Calculated properties

formula & space group & system & functional & bulk modulus [GPa] \\
\hline
TiAlN₂ & R3̄m, No. 166 & - & DFT-r2SCAN & 281 \\
Tl₄SI₂ & Pbam, No. 55 & - & r2SCAN+rVV10 & 16 \\
Cu₂ScSi₂ & I4/mmm, No. 139 & - & DFT-r2SCAN & 132 \\
InCu₃O₆ & Cmmm, No. 65 & - & r2SCAN+U & 187 \\
SnHgLi₂Te₄ & I4̄2m, No. 121 & - & DFT-r2SCAN & 27 \\
D022 Ni₃Ta & I4/mmm, No. 139 & - & DFT-r2SCAN & 244 \\
GaScO₃ & P6₃cm, No. 185 & - & DFT-r2SCAN & 198 \\
L21 InAu₂Th & - & - & DFT-r2SCAN & 111 \\
TiAlLiO₄ & Imma, No. 74 & - & DFT-r2SCAN & 153 \\
CoMn₃Si & P2₁3, No. 198 & - & DFT-r2SCAN & 131 \\
Mn₄Tb₃CaO₁₂ & Pm, No. 6 & - & DFT-r2SCAN & 194 \\
RuMo & Cmmm, No. 65 & - & DFT-r2SCAN & 294 \\
Ag2GaBSe4 & I-4 & - & DFT-r2SCAN & 66 \\
IrCa₄O₆ & R3̄c, No. 167 & - & DFT-r2SCAN & 121 \\
La₄AsTe₇ & P4̄m2, No. 115 & - & r2SCAN+rVV10 & 61 \\
Gd3YO6 & R-3 & - & DFT-r2SCAN & 142 \\
Ti₄H₅ & P4̄2m, No. 111 & - & DFT-r2SCAN & 139 \\
cubic Al₂Sr₃O₆ & - & - & r2SCAN+rVV10 & 103 \\
FeMn₃Ge₂ & Ibam, No. 72 & - & DFT-r2SCAN & 94 \\
Co₃FeGe & R3m, No. 160 & - & DFT-r2SCAN & 183 \\
Co₃Ti₂Sc & P4/mmm, No. 123 & no spin & DFT-r2SCAN & 161 \\
Al₅LiS₈ & F4̄3m, No. 216 & - & DFT-r2SCAN & 83 \\
Os₄TaTi₅ & P4/mmm, No. 123 & - & DFT-r2SCAN & 229 \\
Ga₄NiSm & Cmcm, No. 63 & - & DFT-PBEsol & 97 \\